PBEsol run on Rb2TiF4Cl2 (C2/m, #12) finished: bulk modulus = 17 GPa
MACE-MPA-0 (machine-learned potential) run on VSiC2 (Pmn21, #31) finished: bulk modulus = 166 GPa
PBEsol run on CdMg2S2O (Cm, #8) finished: bulk modulus = 68 GPa
PBEsol run on GaAl4As3N2 (R3m, #160) finished: bulk modulus = 90 GPa
BEEF-vdW run on Sc4Sb3Se (Pm-3m) finished: bulk modulus = 65 GPa
PBEsol run on Mg3Zn2Se2Te3 (Imm2, #44) finished: bulk modulus = 45 GPa
PET-OMAD-S (machine-learned potential) run on Sc4S2TeSeH4 (C2/m, #12) finished: bulk modulus = 101 GPa
SevenNet-0 (machine-learned potential) run on Cd2BiSbO6 (R-3, #148) finished: bulk modulus = 126 GPa
PBEsol run on Ta2W2Re (I4mm, #107) finished: bulk modulus = 289 GPa
PBEsol run on Mg2Hg2STe3 (Pmm2, #25) finished: bulk modulus = 41 GPa
PET-MAD-S 1.6 (machine-learned potential) run on BaLa2Cu (P4mm, #99) finished: bulk modulus = 25 GPa
PET-OMat-S+D3(BJ) (machine-learned potential) run on Au3NbSeS2Te (Cm) finished: bulk modulus = 35 GPa
r2SCAN run on GaAl2SbAs2 (Imm2, #44) finished: bulk modulus = 68 GPa
PET-OMat-S (machine-learned potential) run on Y3In (P4/mmm, #123) finished: bulk modulus = 44 GPa
PET-OMAD-S (machine-learned potential) run on AlGa3S4Te2 (Cm, #8) finished: bulk modulus = 27 GPa
PBEsol run on Hg2Cd4SeTe5 (P3m1) finished: bulk modulus = 43 GPa
SevenNet-l3i5 (machine-learned potential) run on NbTiMo4 (Cmm2, #35) finished: bulk modulus = 212 GPa
HSE06 run on TiW2C2 (Immm) finished: bulk modulus = 276 GPa
PET-OMAD-S (machine-learned potential) run on Hf2CdC (R3m) finished: bulk modulus = 110 GPa
r2SCAN run on Mg3NF3 (Pm-3m, #221) finished: bulk modulus = 123 GPa
PBEsol run on Hf2AgIn (P4/mmm) finished: bulk modulus = 118 GPa
PET-OMAD-S (machine-learned potential) run on MgPb3Sn2Te6 (C2/m, #12) finished: bulk modulus = 44 GPa
HSE06 run on CoPdSn4 (P4/mmm, #123) finished: bulk modulus = 96 GPa
PET-OMat-S (machine-learned potential) run on Sc2TiGeN (P4/mmm, #123) finished: bulk modulus = 121 GPa
HSE06+D3(BJ) run on CuSiS3 (Pmma, #51) finished: bulk modulus = 39 GPa
PBEsol run on Ti3Mo2Co (P4/mmm) finished: bulk modulus = 186 GPa
PBEsol run on NaBaSrO6I (F-43m, #216) finished: bulk modulus = 89 GPa
PBEsol run on CdSc2O4 (Fd-3m, #227) finished: bulk modulus = 153 GPa
PET-OMAD-S (machine-learned potential) run on VWNbRu (F-43m, #216) finished: bulk modulus = 238 GPa
PET-OMAD-S (machine-learned potential) run on CsK2InCl6 (R-3, #148) finished: bulk modulus = 15 GPa
PET-OMat-S (machine-learned potential) run on AlNi3Pt4 (I4/mmm, #139) finished: bulk modulus = 207 GPa
PBEsol run on Lu2S2Te (Immm, #71) finished: bulk modulus = 51 GPa